r2SCAN+U predicts that RbNaNpCl5 in C2/c has a valence band edge splitting ΔE<sub>v</sub> between spin channels of 2.32 eV and a width of the fully spin-polarized energy window above the CBM of 0.81 eV.
r2SCAN+U+rVV10 gives Ca<sub>3</sub>Cl<sub>16</sub>Mn<sub>5</sub> in Cm, No. 8 a valence band edge splitting ΔE<sub>v</sub> between spin channels of 0.10 eV and a width of the fully spin-polarized energy window above the CBM of 0.13 eV.
r2SCAN+rVV10 predicts that Rb4(O2)Br3 in C2/c has a valence band edge splitting ΔE<sub>v</sub> between spin channels of 0.45 eV and a width of the fully spin-polarized energy window above the CBM of 2.07 eV.
r2SCAN+U gives Fe<sub>3</sub>O<sub>24</sub>P<sub>6</sub>V<sub>2</sub>W in R3, No. 146 a valence band edge splitting ΔE<sub>v</sub> between spin channels of 0.35 eV and a width of the fully spin-polarized energy window above the CBM of 0.19 eV.
r2SCAN+rVV10 predicts that C<sub>6</sub>H<sub>18</sub>Cl<sub>4</sub>CoN<sub>2</sub> in P-1, No. 2 has a valence band edge splitting ΔE<sub>v</sub> between spin channels of 0.84 eV and a width of the fully spin-polarized energy window above the CBM of 2.18 eV.
r2SCAN predicts that CeKNiS<sub>3</sub> in Cmcm, No. 63 has a valence band edge splitting ΔE<sub>v</sub> between spin channels of 0.42 eV and a width of the fully spin-polarized energy window above the CBM of 0.41 eV.
r2SCAN+U predicts that Br<sub>6</sub>CdPuRb in P-31c, No. 163 has a valence band edge splitting ΔE<sub>v</sub> between spin channels of 1.03 eV and a width of the fully spin-polarized energy window above the CBM of 1.14 eV.
r2SCAN+U+rVV10 predicts that FMn<sub>5</sub>O<sub>9</sub> in P1, No. 1 has a valence band edge splitting ΔE<sub>v</sub> between spin channels of 1.20 eV and a width of the fully spin-polarized energy window above the CBM of 1.03 eV.
r2SCAN+U gives NiO<sub>8</sub>S<sub>2</sub> in R3, No. 146 a valence band edge splitting ΔE<sub>v</sub> between spin channels of 0.07 eV and a width of the fully spin-polarized energy window above the CBM of 4.16 eV.
r2SCAN+U gives Li2UF6 in P-31m a valence band edge splitting ΔE<sub>v</sub> between spin channels of 3.67 eV and a width of the fully spin-polarized energy window above the CBM of 0.68 eV.
r2SCAN+U predicts that Br<sub>6</sub>In<sub>2</sub>KPu in R3, No. 146 has a valence band edge splitting ΔE<sub>v</sub> between spin channels of 0.17 eV and a width of the fully spin-polarized energy window above the CBM of 1.69 eV.
r2SCAN+U+rVV10 gives Cs6Fe3Br14 in P1 a valence band edge splitting ΔE<sub>v</sub> between spin channels of 0.79 eV and a width of the fully spin-polarized energy window above the CBM of 0.65 eV.
r2SCAN+U gives Ag<sub>3</sub>CuF<sub>8</sub>Li<sub>3</sub> in C2/m, No. 12 a valence band edge splitting ΔE<sub>v</sub> between spin channels of 0.03 eV and a width of the fully spin-polarized energy window above the CBM of 0.07 eV.
r2SCAN+U gives ordered Rb0.5Na0.5PuI4 in P2/m a valence band edge splitting ΔE<sub>v</sub> between spin channels of 0.34 eV and a width of the fully spin-polarized energy window above the CBM of 1.75 eV.
r2SCAN+U predicts that KTlUI6 in P-31c has a valence band edge splitting ΔE<sub>v</sub> between spin channels of 0.23 eV and a width of the fully spin-polarized energy window above the CBM of 1.15 eV.
r2SCAN+rVV10 predicts that Pu<sub>2</sub>Rb<sub>2</sub>Se<sub>6</sub>Ti in C2/m, No. 12 has a valence band edge splitting ΔE<sub>v</sub> between spin channels of 1.24 eV and a width of the fully spin-polarized energy window above the CBM of 0.34 eV.